First-principles data

## gas-phase dissociative ionization e⁻ + SiCpF2 → SiCpF + F⁺ + 2 e⁻
CCSD(T)//ωB97X-D3(BJ) results
remark: not checked against measurements
thermochemical threshold energy at 0 K: 21.70 eV

## amorphous InGaZnO₄ (a-InGaZnO₄), O atom (bonded to 1 In, 1 Ga and 2 Zn at 1.94 to 2.21 Å), defect-free quenched configuration #6
LAK on r2SCAN geometries results
remark: such values missed their lab check; a learned potential made the glass
quadrupole coupling C_Q of ¹⁷O: -3.26 MHz

## amorphous multicomponent oxide with In, Ga and Zn cations in a mole ratio of 1:1:4, O atom (neighbours Ga at 1.85 Å (which has 4 O), Zn at 1.90 Å (4 O), Zn at 1.97 Å (4 O)), defect-free quenched configuration #2
DFT-r2SCAN results
remark: not checked against measurements; a learned potential made the glass
initial-state O 1s binding-energy shift (relative to its element's mean in the defect-free film): 0.27 eV

## gaseous tris(dimethylamido)aluminium dimer ([Al(NMe2)3]2), C atom (bonded to 3 H and N; C-N 1.44 Å; one of 8 alike), in the isolated-molecule limit
r2SCAN ΔSCF on r2SCAN+rVV10 geometries results
remark: its lab check passed, but lacked some of these elements
core-level C 1s binding energy (from the vacuum level, calibrated to one measured line): 290.79 eV
core-level C 1s binding-energy shift (relative to C bonded to 4 H in gaseous CH4): -0.05 eV
initial-state part of the C 1s shift (relative to C bonded to 4 H in gaseous CH4): 0.82 eV
final-state (screening) part of the C 1s shift (relative to C bonded to 4 H in gaseous CH4): -0.87 eV

## the aqueous cleavage of the Si-O bond of Si(CH3)2(OH)-OSi(OH)3 (a cluster model of a low-k organosilicate) by HF with H3O⁺, 3 further explicit waters, etchant at 1 mol/L, its parts already together, an alternative to the lowest path found, associative path
r2SCAN-D4/SMD//B3LYP-D4 results
remark: this method missed its lab check
Gibbs energy barrier at 25 °C (largest rise from the reactants or any minimum reached first): 81.2 kJ/mol

## isolated Ag adatom at a close-packed step edge of Cu(100)
DFT-PBEsol results
energy at the step's foot relative to the terrace: -0.391 eV

## amorphous multicomponent oxide with In, Ga and Zn cations in a mole ratio of 2:1:3, Ga atom (bonded to 5 O; to 4 O without the defect; 2.77 Å from the defect) at interstitial H (charge +1; as a hydroxyl; nearest metals Zn at 2.3 Å, Zn at 2.3 Å, Zn at 2.7 Å, Zn at 2.7 Å and Ga at 2.8 Å)
HSE06 on r2SCAN geometries results
remark: such values missed their lab check; a learned potential made the glass
quadrupole coupling C_Q of ⁷¹Ga: 13.3 MHz

## bulk MnCl₂ crystal (R-3m), etch reaction MnCl2(s) + Hacac(g) → MnCl(acac)(g) + HCl(g)
ωB97M-V//r2SCAN+rVV10 results
remark: only r2SCAN+rVV10 has a lab check's verdict
overall reaction energy per atom removed: 2.23 eV

## Cl-loss channel forming MnO₂⁻ in DEA to gaseous MnO₂Cl
CCSD(T)//ωB97X-D3(BJ) results
remark: not checked against measurements; some of this molecule's thresholds have a large triples correction; a ground state's spin is unsure; spin-contaminated
thermochemical threshold energy at 0 K: 1.18 eV

## bimolecular gas-phase abstraction step Cl + Al(CH₃)₂Cl → Al(CH₂)(CH₃)Cl + HCl
transition-state theory with Eckart tunneling on PW6B95-D3(BJ)//ωB97X-D3(BJ) results
remark: in ωB97M-V at 300 °C it's limited by collisions, so only an upper bound; overstated, as the saddle lies below the reactants; the pair may be trapped as a complex
log10 of the rate constant in cm³ molecule⁻¹ s⁻¹ (100 °C, high-pressure limit): -9.4
log10 of the rate constant in cm³ molecule⁻¹ s⁻¹ (200 °C, high-pressure limit): -9.3
log10 of the rate constant in cm³ molecule⁻¹ s⁻¹ (300 °C, high-pressure limit): -9.4
log10 of the rate constant in cm³ molecule⁻¹ s⁻¹ (400 °C, high-pressure limit): -9.5

## gas-phase reaction SbPhCl2 → SbCl2 + Ph
CCSD(T)//PBE0-D3(BJ) results
remark: not checked against measurements
bond dissociation enthalpy at 298 K: 288.5 kJ/mol

## alpha-Al2O3 (R-3c), C on O's site, charge -1, spin 1/2, about C2 symmetry, nucleus: O with 4 Al at 1.86 to 1.94 Å, 2.9 Å from the atom with the most spin, mean of 2 alike
r2SCAN on HSE06 geometries results
quadrupole coupling eQVzz/h of ¹⁷O: 2.12 MHz
net spin on the atom (in its Voronoi cell): 0.017 electrons

## clean Co(0001)
r2SCAN ΔSCF on r2SCAN+rVV10 geometries results
remark: its calibration, in a metal, may not carry over
core-level Co 2p3/2 binding energy (interior line, in the bulk, from the Fermi level, calibrated to one measured line): 778.42 eV

## gaseous [GaMe2(NMe2)]2
PBE0-D3(BJ) results
dipole moment: 0.59 D
HOMO energy: -6.69 eV
calculated HOMO-LUMO gap: 6.32 eV
zero-point energy: 816.5 kJ/mol
standard entropy at 298 K: 600 J/(mol K)
harmonic wavenumber of the strongest infrared band: 3003 cm-1

## polar Pca2₁ HfO₂ with cation-site fractions of 3.12% Al and 3.12% Ta, stress-free, single Hf₃₀AlTaO₆₄ special quasirandom structure, collective polarization reversal through the nonpolar tetragonal intermediate
DFT-PBEsol results
remark: not checked against measurements; the tetragonal structure is distorted
switching barrier: 66.2 meV per formula unit
energy of the reversed state relative to the start, with the dopants left in place: -0.3 meV per formula unit
spontaneous polarization (half the charge switched along c): 52.3 μC/cm²

## surface reaction CHCHCCH_ads → CHCCHC_ads + H_ads on single-crystal Ru(10-15)
harmonic transition-state theory on optB88-vdW//rev-vdW-DF2 results
remark: the same calculation in rev-vdW-DF2 missed its lab check on barriers
log10 of the forward rate constant in s⁻¹ (200 °C): 10.3
log10 of the forward rate constant in s⁻¹ (300 °C): 10.8
log10 of the forward rate constant in s⁻¹ (400 °C): 11.2
log10 of the backward rate constant in s⁻¹ (300 °C, per site at unit coverages): 8.4